Computed values

HSE06 gives Ge2STe (Cm) (-1% biaxial strain in the (001) plane) a computed energy band gap of 0.88 eV.

HSE06 predicts that CaPd2Al (Pmmn) has a computed energy band gap of 0.00 eV.

PBEsol predicts that wurtzite AlAs (P63mc) (+2.4% uniaxial strain along [0001], other dimensions held) has a computed energy band gap of 1.47 eV. As measured, unstrained AlAs (cubic, F-43m) has a band gap of 2.16 eV (indirect).

OFR2 predicts that TaPt2 (Cmcm) (+1.5% uniaxial strain along [100]) has a computed energy band gap of 0.00 eV.

r2SCAN+SOC gives Sc4Ga3N7 (#160) a computed energy band gap of 1.03 eV.

HSE06 predicts that TiPtS3Te (P3m1) has a computed energy band gap of 0.00 eV.

vdW-DF-cx gives AlB4N5 (#119) (at p = 7.5 GPa) a computed energy band gap of 3.26 eV.

HLE16 gives InGa2P3 (Pmm2) a computed energy band gap of 1.68 eV.